Q: What does r2SCAN+rVV10 give for a Si atom (in C5H13O2Si; bonded to 2 O and C, and to O of the surface) of the adsorbed product of the step O-H* + Si(nPr)(OMe)3 → O-Si(nPr)(OMe)2* + MeOH on hydroxylated α-cristobalite SiO2(101) (single silanols, 4.9 OH/nm²) (θ = 0.61 nm⁻²) (remark: the product may have lower forms)?
A: The d(Si–O) is 1.64 Å, the d(Si–C) is 1.86 Å, the Si–O(surf) bond length is 1.62 Å and the vertical distance above the highest heavy atom of the adsorbate-free surface is 1.2 Å.

Q: What does r2SCAN+rVV10 give for a surface Si atom (bonded to O and 2 N, and to O of the adsorbate; 2.1 Å below the adsorbate-free surface's top heavy atom) beside reacted MeCHO (turned into C2H6NO (with NH2 from the slab, on Si)) on amorphous Si2N2O with 1.7 NH2, 3.4 OH and 3.4 NH per nm² (coverage 0.85 per nm²) (remark: one small patch, and a learned potential made the glass; the surface is metastable, as it has a lower form; other products may be lower)?
A: The d(Si–O) is 1.62 Å, the shortest Si–N bond is 1.76 Å, the longest Si–N bond is 1.77 Å and the bond length between surface Si and adsorbate O is 1.62 Å.

Q: What does r2SCAN+rVV10 give for a surface Si atom (bonded to O and 2 Si, and to O of the adsorbate; 1.4 Å below the adsorbate-free surface's top heavy atom) beside reacted hexafluoroacetylacetone (enol) (inserted into a surface Si-Si bond) on Si(100)-2×1 surface saturated with H–Si–Si–OH dimers, all oriented the same way within a row (θ = 0.85 nm⁻²) (remark: other products may be lower)?
A: The d(Si–O) is 1.65 Å, the length of the shortest silicon–silicon bond is 2.35 Å, the longest Si–Si bond length is 2.37 Å and the bond length between surface Si and adsorbate O is 1.67 Å.

Q: What does PBEsol at r2SCAN's lattice give for Si substituting for Hf adjacent to an interstitial Cu atom in monoclinic hafnium(IV) oxide (P21/c) (charge state +3, C1 symmetry)?
A: The minimum Si-O bond distance at the defect site is 1.671 Å.